* (101)-oriented α-cristobalite SiO2 with 4.9 single surface silanol groups per square nanometer, etch step (*CH2)SiF3 + H2O(g) → *CH3 + SiF3(OH)(g) (H2O breaking the last Si-C back bond), periodic slab with a lateral area of 1.63 nm²: r²SCAN+rVV10 length of the new carbon–hydrogen bond in the reaction product 1.09 Å